First-principles data

crystal & system & method & remark & 200 K lattice thermal conductivity [W m⁻¹ K⁻¹] & 400 K lattice thermal conductivity [W m⁻¹ K⁻¹] & 600 K lattice thermal conductivity [W m⁻¹ K⁻¹] \\
\hline
4H-SiC & H_C center, 4H polytype, quasi-cubic (k) C site, charge -1, H relaxed off the site, no free-carrier scattering, 1e20 defects/cm³, averaged over directions & r2SCAN + T-matrix and Boltzmann transport & this method missed its lab check on dopants that give free carriers; the defect's scattering is probably a little low; rough, as a distortion around the defect is nearly unstable & 136 & 86.1 & 66.8 \\